Compound; Space group; Case; Method; Remark; Result
tungsten silicide; I4/mmm, tetragonal; sulfur trapped by the silicon vacancy; RPBE on rescaled r2SCAN geometries; not checked against measurements; "log10 of the vacancy concentration per host atom required to trap 50% of the S at 100 °C -85.1; log10 of the vacancy concentration per host atom required to trap 50% of the S at 400 °C -47.4; log10 of the vacancy concentration per host atom required to trap 50% of the S at 800 °C -29.9"
TiAlN2; I4_1/amd, tetragonal; sulfur trapped by the nitrogen vacancy; PBEsol on rescaled r2SCAN geometries; "not checked against measurements; the small cell strains the interstitial, raising its energy"; "log10 of the vacancy concentration per host atom required to trap 50% of the S at 100 °C -81.4; log10 of the vacancy concentration per host atom required to trap 50% of the S at 400 °C -45.0; log10 of the vacancy concentration per host atom required to trap 50% of the S at 800 °C -28.1"
TiSi2; Fddd; S trapped at a vacancy of Si; PBEsol on rescaled r2SCAN geometries; "not checked against measurements; the lowest interstitial has a host atom off its site, which may take a high barrier to reach"; "log10 of the vacancy concentration per host atom required to trap 50% of the S at 400 °C -40.6; log10 of the vacancy concentration per host atom required to trap 50% of the S at 800 °C -25.3"
cobalt monosilicide; P2_13, cubic; sulfur trapped by the cobalt vacancy; r2SCAN+rVV10 on rescaled r2SCAN geometries; "not checked against measurements; the small cell strains the interstitial, raising its energy"; "log10 of the vacancy concentration per host atom required to trap 50% of the S at 100 °C -45.4; log10 of the vacancy concentration per host atom required to trap 50% of the S at 400 °C -25.5; log10 of the vacancy concentration per host atom required to trap 50% of the S at 800 °C -16.2"